First-principles data

formula; symmetry; system; functional; remark; result; observed
YMoN2 (yttrium molybdenum nitride); Pnma, No. 62; -; r2SCAN meta-GGA; -; mean atomic volume 12 Å³ per atom; -
Pb15NiS32; I4; -; HSEsol; -; computed VBM–CBM gap 0.7 eV; -
La2(CN2)3; C2/m, No. 12; -; HSE06 hybrid DFT; -; formation enthalpy -0.8 eV/atom; La2(CN2)3 (phase not stated): formation enthalpy -229 kcal/mol (298 K)
Ta-W-In compound TaW2In; P4/nmm, No. 129; -; r2SCAN+rVV10; -; net magnetic moment μ 0.0 Bohr magnetons per atom; -
In2Zr6P3S6; C2/m, No. 12; -; r2SCAN meta-GGA; -; formation enthalpy -1.5 eV/atom; -
As2Te3; Cm; -; r2SCAN+rVV10; -; formation enthalpy 0.0 eV/atom; As2Te3 (C2/m): formation enthalpy -9 kcal/mol (298 K)
CuCr2O7 (copper dichromate); C2/c, No. 15; -; r2SCAN+U+rVV10; -; compression modulus 33 GPa; -
K6Na3Al3Sb2As4; Ibam, No. 72; -; HSE06 hybrid DFT; -; "computed minimum direct band gap 1.92 eV; computed electronic band gap Eg with SOC included 1.72 eV"; -
Bi2Ti5Sn17O48; P1; -; r2SCANh; -; net magnetic moment μ 0.0 Bohr magnetons per atom; -
MnSiTe3; R-3, No. 148; -; r2SCAN meta-GGA; -; "largest atomic magnetic moment 4.18 μB; μ0M 0.32 T; spin polarization ratio at the Fermi energy (absolute value) 100 %; E(lowest non-FM order) − E(FM) 29 meV per magnetic atom"; -
Nb3Se8Br4; C2/m, No. 12; -; r2SCAN+rVV10; -; "density 4.91 g/cm3; ΔE vs. competing phases 35 meV atom⁻¹; cohesive energy 3.98 eV/atom"; -
W-Ni-Ru compound W2NiRu; Pmmn, No. 59; (101)-oriented surface, non-spin-polarized; r2SCAN meta-GGA; -; γ_surf 3.0 J/m^2; -
Cs2MgSi4Te8; I-42m, No. 121; -; HSE06 hybrid DFT; -; "computed minimum direct band gap 2.39 eV; computed electronic band gap Eg with SOC included 2.33 eV"; -
AgAlCr4Te8 (silver aluminum chromium telluride); F-43m, No. 216; -; DFT (PBEsol); -; formation enthalpy -0.2 eV/atom; -
chalcopyrite lithium gallium telluride; -; -; r2SCAN meta-GGA; -; formation enthalpy -0.7 eV/atom; -
RbTaTeO6; Imma, No. 74; -; HSE06 hybrid DFT; -; mean atomic volume 15 Å³ per atom; -
CdSc2S4; Fd-3m; neutral S vacancy, S-rich; r2SCAN meta-GGA; -; E_f 3.5 eV; -
sulvanite-type Cu3TaSe4; P-43m; (100) surface; r2SCAN meta-GGA; may be polar; γ_surf 0.6 J/m^2; -
Mg2Mo3O8 (magnesium molybdenum oxide); P63mc, No. 186; -; r2SCAN+U+rVV10; -; "modulus of elasticity in shear 85 GPa; E 221 GPa"; -
InAs3O6; P21, No. 4; -; r2SCAN meta-GGA; -; compression modulus 16 GPa; -
Be2Si2C3; I-4m2, No. 119; -; G₀W₀@r2SCAN; -; "computed smallest direct gap from G0W0 with spin-orbit coupling 2.71 eV; computed difference between the direct and fundamental band gaps (G0W0+SOC) 0.90 eV"; -
Ag2BeGeS4; Pc; -; HSE06 hybrid DFT; -; formation enthalpy -0.5 eV/atom; -
NiAl4GeO9; Cc; -; r2SCAN+U; -; "density 4.80 g/cm3; ΔE vs. competing phases 44 meV atom⁻¹"; -
Sc-Rh-Al compound Sc3Rh4Al; R-3m, No. 166; -; r2SCAN meta-GGA; -; mean atomic volume 16 Å³ per atom; -